[r2SCAN] rhombohedral Ti3IrS6 (titanium iridium sulfide) (R-3, rhombohedral): formation energy = -1.34 eV per atom
[r2SCAN] tetragonal Sc2Ag intermetallic (I4/mmm, tetragonal): nearest neighbours (Sc–Ag) = 2.95 Å